HSE06 hybrid DFT run on A15 Nb3Ge (space group Pm-3n), Ta substituting for Ge, 1 in 8 finished: substitution energy E_sub = 0.58 eV
r2SCAN meta-GGA run on Sn2GeSi (space group P21/m), (010) facet, 6.4 Å thick hydrogen-passivated film finished: EA = 3.35 eV
HSE12s run on TiHf2Se6, substitutional vanadium impurity at the Ti site in a sheet, 1 in every 4 substituted (remark: doubtful: the moment doesn't fit the electron count, so bands are partly filled on this k-mesh) finished: calculated widest DOS gap near the Fermi level E_F = 0.915 eV, calculated E_LUMO − E_HOMO = 0.000 eV, total spin magnetic moment of the cell = 1.715 μ_B, largest single-site spin moment (m_max) = 1.947 μ_B
GFN1-xTB (tight binding) run on In6As5P (space group P31m) finished: bulk modulus K = 56 GPa